First-principles data

GGA-PBE predicts that Cl5CsSn2 (I4/mcm, #140) (+2% biaxial strain in the (001) plane) has an ε⊥ (normal to the (001) plane) of -1.403 %.

LDA gives ordered K0.5Na1.5Ga3 (I4mm, #107) (+1.5% biaxial strain in the (001) plane) an ε⊥ (normal to the (001) plane) of -0.536 %.

GGA-PBE predicts that tetragonal calcium titanium oxide perovskite (-1% biaxial strain in the (001) plane) has an ε⊥ (normal to the (001) plane) of 0.649 %.

GGA-PBE predicts that CuMnSb (I-4m2, #119) (-2% biaxial strain in the (001) plane) has an ε⊥ (normal to the (001) plane) of 2.646 %.

r²SCAN gives β-GaHO2 (-1% biaxial strain in the (001) plane) an ε⊥ (normal to the (001) plane) of 0.639 %.

GGA-PBE gives Ta2Nb2CuAgAl10 (I4/mmm) (+3% biaxial strain in the (001) plane) an ε⊥ (normal to the (001) plane) of -2.104 %.

GGA-PBEsol predicts that ordered Hf0.5Zr0.5N (P4/mmm, #123) (+0.8% biaxial strain in the (001) plane) has an ε⊥ (normal to the (001) plane) of -0.342 %.

GGA-PBE predicts that VHfCN (P4/mmm) (+2% biaxial strain in the (001) plane) has an ε⊥ (normal to the (001) plane) of -0.634 %.

GGA-PBEsol gives ordered Ba0.5Sr0.5F2 (P4/nmm, #129) (+0.5% biaxial strain in the (001) plane) an ε⊥ (normal to the (001) plane) of -0.410 %.

GGA-PBEsol predicts that β-dimolybdenum nitride (-1% biaxial strain in the (001) plane) has an ε⊥ (normal to the (001) plane) of 1.023 %.

GGA-PBE predicts that Ba4O15PbTi5 (P4/mmm, #123) (+2.25% biaxial strain in the (001) plane) has an ε⊥ (normal to the (001) plane) of -1.541 %.

GGA-PBEsol gives LuNbO8Si2 (I-4m2, #119) (-3% biaxial strain in the (001) plane) an ε⊥ (normal to the (001) plane) of 2.010 %.

r²SCAN predicts that Ba4BiSb (I4mm, #107) (-2% biaxial strain in the (001) plane) has an ε⊥ (normal to the (001) plane) of 0.949 %.

GGA-PBEsol gives BVO (BiVO4) (P4/nbm, #125) (+1% biaxial strain in the (001) plane) an ε⊥ (normal to the (001) plane) of -0.985 %.

GGA-PBE gives AlCu2InS4 (I-4, #82) (+2% biaxial strain in the (001) plane) an ε⊥ (normal to the (001) plane) of -2.499 %.

GGA-PBEsol predicts that HfO6Sr2Ti (I4/m, #87) (-0.5% biaxial strain in the (001) plane) has an ε⊥ (normal to the (001) plane) of 0.312 %.

GGA-PBE predicts that Fe2Si5 (P4/mmm, #123) (+3% biaxial strain in the (001) plane) has an ε⊥ (normal to the (001) plane) of -1.174 %.

r²SCAN gives Cu2Sb2Sr (P4/nmm, #129) (+1% biaxial strain in the (001) plane) an ε⊥ (normal to the (001) plane) of -1.040 %.

GGA-PBEsol predicts that FePt3 (P4/mmm) (+1.5% biaxial strain in the (001) plane) has an ε⊥ (normal to the (001) plane) of -1.816 %.

r²SCAN predicts that Al2GaP4Sc (P4/mmm, #123) (+3% biaxial strain in the (001) plane) has an ε⊥ (normal to the (001) plane) of -1.823 %.

GGA-PBEsol predicts that Cs2BaSnI6 (P4/m) (+0.5% biaxial strain in the (001) plane) has an ε⊥ (normal to the (001) plane) of -0.187 %.

GGA-PBE predicts that AgCeCuGe2 (I-4m2, #119) (+1% biaxial strain in the (001) plane) has an ε⊥ (normal to the (001) plane) of -0.964 %.

rev-vdW-DF2 gives Cd3Se2SnTe2 (P4mm, #99) (+2% biaxial strain in the (001) plane) an ε⊥ (normal to the (001) plane) of -1.072 %.

GGA-PBEsol gives SiC (I-4m2) (-1% biaxial strain in the (001) plane) an ε⊥ (normal to the (001) plane) of 0.656 %.